First-principles data

Formula	Symmetry	Case	Functional	Remark	Result	expt.
Ta4AlC3 (tantalum aluminum carbide)	No. 194	iron dopant on a tantalum site (3-fold site), 12.5% Fe	r2SCAN	-	a-axis length 3.104 Å; unit-cell edge length c 23.63 Å; mean distance between the dopant and its 3 nearest neighbours 1.902 Å; per-atom volume change ΔV/V_0 -3.454 %	-
Ta-Co compound TaCo3	No. 194	(10-10) slab, 8.8 Å film	HSEsol	-	computed band gap 0.00 eV	-
Ti3MoC4 (titanium molybdenum carbide)	No. 166	neutral titanium antisite on the molybdenum site, 32-atom cell	r2SCAN+SOC	-	density of states within about 0.4 eV of the Fermi energy 0.246 states/eV per atom	-
V2WSi3Ge3	C2	-	PBEsol	-	density of states within about 0.4 eV of the Fermi energy 0.439 states/eV per atom; enthalpy of mixing ΔH_mix from the C222 end members V2WSi6 and V2WGe6 30.51 meV atom⁻¹	-
α-PbO2	No. 60	gadolinium dopant on a lead site, 1 in 8	PBE0	-	computed widest DOS gap near the Fermi level E_F 1.060 eV; computed energy gap between occupied and unoccupied states 1.060 eV; M_tot per cell 6 μ_B; maximum spin magnetic moment on a single atom 6.897 μ_B	undoped PbO2 (β, P42/mnm): optical gap = 1.7 eV
Li2Sb (lithium antimonide)	No. 159	cadmium dopant on a lithium site (13-fold site), 1 in 36	PBEsol	-	substitution energy 0.64 eV	-
LiCuAg2ZrSe4	No. 111	-	SevenNet-0 (machine-learned potential)	doubtful: the cell and its end members may not have kept one structure	enthalpy of mixing ΔH_mix from the P-43m end members LiAg3ZrSe4 and LiCu3ZrSe4 -14.80 meV atom⁻¹	-
Ti-Cu compound TiCu2	No. 191	(10-10) slab, 10.9 Å film	r2SCAN+D3(BJ)-ATM	-	surface energy per unit area 2.59 J/m²	-
Zr3Se4Te2	-	S substituting for Te in a sheet, 16.7% S	HSE06	-	IP 5.55 eV	-
Ir-Ni compound Ir4Ni	No. 87	(100) slab, 11.9 Å film	vdW-DF-cx	-	density of states within about 0.2 eV of the Fermi energy 1.286 states/eV per atom	-
BaCuCoF6 (barium copper cobalt fluoride)	No. 5	(100) slab, 8.4 Å film	r2SCAN	-	net magnetization 0.44 Bohr magnetons per atom	-
SrCu3Si2 (strontium copper silicide)	No. 194	(10-10) slab, 10.4 Å film	r2SCAN+D3(BJ)	-	density of states within about 0.2 eV of the Fermi energy 0.330 states/eV per atom	-
WTi2VC4 (tungsten titanium vanadium carbide)	-	film with its surfaces parallel to the (11-20) planes, about 8 Å thick	SOGGA	-	WF 4.09 eV	-
fluorite-type PtAl2	No. 225	lithium dopant on a platinum site, 1 in 16	LDA	doubtful: it includes the strain energy of another functional's geometry	substitution energy 3.33 eV	-
Ta2Nb7	C2/m	(010) surface, 4.6 Å film	HSE06	-	computed band gap 0.00 eV	-
Ti-Mn-Cr compound Ti3Mn3Cr2	No. 166	-	LDA	-	density of states within about 0.4 eV of the Fermi energy 0.982 states/eV per atom	-
Ba-Co-Ga compound BaCo2Ga5	No. 71	(100) slab, 10.1 Å film	N12	-	WF 3.56 eV	-
luzonite Cu3AsS4	-	germanium dopant on an arsenic site, 1 in 4	PET-MAD-S 1.6 (machine-learned potential)	-	substitution energy -1.21 eV	-
HfZr2TiN4 (hafnium zirconium titanium nitride)	No. 99	(110) slab, 9.0 Å film	r2SCAN	-	density of states within about 0.2 eV of the Fermi energy 0.407 states/eV per atom	-
AgCu2	Fd-3m	Au substituting for Ag, 1 in 8	PBEsol	-	density of states within about 0.4 eV of the Fermi energy 0.318 states/eV per atom	-
Ag3Sc2AlO6 (silver scandium aluminum oxide)	No. 12	-	MACE-MPA-0+D3(BJ) (machine-learned potential)	-	heat of formation -2.31 eV atom⁻¹	-
Pb2CdS2Se	No. 139	gallium dopant on a lead site, 1 in 10	PBEsol	-	density of states within about 0.4 eV of the Fermi energy 0.157 states/eV per atom	-
Ta7Nb	I4/mmm	Zr substituting for Ta (site 1 of 3), 3.57% Zr	r2SCAN	-	a-axis length 4.686 Å; unit-cell edge length c 13.25 Å; mean distance between the dopant and its 8 nearest neighbours 2.921 Å; per-atom volume change ΔV/V_0 0.851 %	-
TaNiGe (tantalum nickel germanide)	No. 189	-	LDA	-	density of states within about 0.4 eV of the Fermi energy 0.697 states/eV per atom	-